Computed values

| crystal | symmetry | case | theory | remark | log10 of the defect's own diffusion coefficient in cm²/s at 300 °C (along a) |
|---|---|---|---|---|---|
| Al3Ni | Pnma | Ni vacancy | PBEsol + transition-state theory with r2SCAN vibrations | the same calculation in r2SCAN missed its lab check on diffusion in compounds; a lower path may exist | -22.9 |